First-principles data

Q: What does DFT-r2SCAN give for CdZnPbGeAs4 (space group I-4)?
A: The D_calc is 6.019 g/cm3, the average nearest-neighbor distance is 2.518 Å, the a-axis lattice constant is 5.919 Å, the c-axis length is 11.93 Å, the mean nearest-neighbour (NN) distance of germanium for a coordination number of 4 is 2.462 Å and the mean nearest-neighbour (NN) distance of lead for a coordination number of 4 is 2.705 Å.

Q: What does r2SCAN-L give for substitutional chromium on the silicon site (Cr_Si) in MgSiO3 post-perovskite (space group Cmcm) (doped with 16.7% chromium)?
A: The total spin magnetic moment of the cell is 2 μB and the highest spin moment of any atom is 1.957 μB.

Task: estimate the DFT-HSE06 result for Fe4RhPd4 (space group I4/mmm).
Answer: density of electronic states g(E) within roughly 0.2 eV on either side of the Fermi level 0.297 states/eV per atom, near-EF spin polarization -34.78 % and highest spin moment of any atom 3.539 μB

Q: What does LAK give for the (001) surface of β-PtO2 (space group Pnnm) (6.3 Å film)?
A: The E_vac − EF is 5.8 eV.

Q: What does DFT-PBEsol give for Ti2Pt2In (space group P4/mbm)?
A: The density of electronic states g(E) within roughly 0.2 eV on either side of the Fermi level is 0.748 states/eV per atom.

Task: estimate the DFT-PBEsol result for substitutional magnesium on the titanium site (Mg_Ti) in TiAu2 (space group I4/mmm) (doped with 11.1% magnesium).
Answer: density of electronic states g(E) within roughly 0.4 eV on either side of the Fermi level 0.610 states/eV per atom, near-EF spin polarization 8.12 %, total spin magnetic moment of the cell 1 μB and highest spin moment of any atom 0.183 μB

Q: What does SevenNet-l3i5 (machine-learned potential) give for Y2Pt3Cu (space group P6_3/mmc)?
A: The Voigt–Reuss–Hill shear modulus is 37.62 GPa, the Young's modulus (Voigt–Reuss–Hill average) is 103.4 GPa, the elastic stiffness coefficient c11 is 202.4 GPa, the elastic stiffness coefficient c12 is 110.7 GPa, the elastic stiffness coefficient c13 is 98.02 GPa and the elastic stiffness coefficient c33 is 218.1 GPa.

Task: estimate the vdW-DF-cx result for AgIn2AsTe2 (space group I-4m2).
Answer: volume 33 Å³/atom